DFT results

crystal; theory; 298 K reaction enthalpy [eV]
the reaction MoBr4(g) + 4 SiH3N(CH3)2(g) → MoSi2(s) + 4 HN(CH3)2(g) + 2 SiBr2(g) + 4 H2(g); CCSD(T) with measured sublimation enthalpies and rev-vdW-DF2's formation energy of the solid; -0.77
reaction 2 Ni(PF3)4(g) + SiH3N(CH3)2(g) → Ni2Si(s) + 8 PF3(g) + CH3NCH2(g) + 2 H2(g); CCSD(T) with measured sublimation enthalpies and rev-vdW-DF2's formation energy of the solid; 3.19